First-principles data

We ran PET-OMat-S (machine-learned potential) on a neutral In self-interstitial (In_{i}) in Ga6 In1 P7 [P1] (28-atom cell, from the pure elements) and found that its defect formation energy is 3.68 eV.